Computed values

Al₃As₂Sb (P6₃mc), neutral missing Al atom (next to 4 As), cell size N_atoms = 48 by TPSS (remark: doubtful: the moment doesn't fit the electron count, so bands are partly filled on this k-mesh) -> net spin moment of the cell 0.778 μB, largest spin moment on one atom 0.187 μB
chalcopyrite CuGaTe₂ (I4̄2d), Fe replacing Cu, sublattice concentration 1/8 by DFT-PBEsol -> net spin moment of the cell 3 μB, largest spin moment on one atom 2.574 μB
cubic perovskite KO₃Ta, Zr replacing Ta, sublattice concentration 1/8 by r²SCAN+D3(BJ) (remark: doubtful) -> net spin moment of the cell 0.333 μB, largest spin moment on one atom 0.032 μB
Hf4SSe7 (Pm), Nb substituting for Hf (site 3 of 4), 1 in 8 by HSE06+D3(BJ) (remark: doubtful) -> net spin moment of the cell 1 μB, largest spin moment on one atom 0.696 μB
Y2Cu7Al (P-4m2), Fe substituting for Cu (site 2 of 5), 1 in 28 by r²SCAN+rVV10 (remark: doubtful) -> net spin moment of the cell 2.26 μB
Br₆GeRbSb (P312), neutral F interstitial, cell size N_atoms = 27 by DFT (LDA) (remark: doubtful) -> net spin moment of the cell 0.000 μB, largest spin moment on one atom 0.000 μB
GaI₃Na₂ (Immm), S replacing I (site 2 of 2), sublattice concentration 1/27 by DFT-r2SCAN -> net spin moment of the cell 1 μB, largest spin moment on one atom 0.115 μB
ClLaSe (Pnma), neutral missing La atom, cell size N_atoms = 24 by DFT-PBEsol -> net spin moment of the cell 1 μB, largest spin moment on one atom 0.216 μB
F₅PdPt (C2/c), Ir replacing Pt, sublattice concentration 1/4 by HSE12s (remark: doubtful) -> net spin moment of the cell 1 μB
O₃SiZn ilmenite, Ga replacing Zn, sublattice concentration 1/8 by r²SCAN+D3(BJ)-ATM -> net spin moment of the cell 1 μB, largest spin moment on one atom 0.241 μB
BiFeO₆SrTi (R3), N replacing O (next to 1 Fe and 1 Ti), sublattice concentration 1/24 by r²SCAN+rVV10 (remark: not the ground state) -> net spin moment of the cell 19 μB, largest spin moment on one atom 4.003 μB
chalcopyrite AgAlTe₂, Mo replacing Al, sublattice concentration 1/8 by DFT-PBEsol -> net spin moment of the cell 1 μB, largest spin moment on one atom 0.694 μB